Hg<sub>2</sub>Zn<sub>5</sub>S<sub>6</sub>Se [R3m], -2.25% (0001) biaxial strain by DFT (PBE) -> strain energy E<sub>s</sub> 8.391 meV atom⁻¹, half-trace of the in-plane stress tensor (compression negative) -2.624 GPa
Ba2ZrTiO6 [Amm2], +1% uniaxial strain along [100], other dimensions held by rigid-ion Morse (force field) (remark: doubtful) -> strain energy E<sub>s</sub> 1.275 meV atom⁻¹, σ<sub>uniaxial</sub> (tensile > 0) 2.890 GPa